Calculated properties

## 2D SnSe (monolayer, SnS prototype), biaxial strain: -4%, starting geometry for relaxation: polar
r2SCAN results
remark: not checked against measurements
lattice constant along the armchair axis: 4.424 Å
lattice constant along the zigzag axis: 3.992 Å
thickness between its outer atomic planes: 3.12 Å
polar displacement of the metals along the armchair axis: 0.323 Å
in-plane 2D polarization: 307 pC/m
effective charge of a metal atom over its polar displacement: 5.2 e

## one-monolayer-thick SnS nanosheet adopting the SnS structure type, zigzag-direction strain of +2%, laterally clamped, geometry optimization from a polar state
LDA results
remark: not checked against measurements; the polar form has no barrier to reversal; another form is lower than the polar one
lattice constant along the armchair axis: 4.028 Å
lattice constant along the zigzag axis: 4.081 Å
thickness between its outer atomic planes: 2.81 Å
polar displacement of the metals along the armchair axis: 0.128 Å
in-plane 2D polarization: 120 pC/m
effective charge of a metal atom over its polar displacement: 4.8 e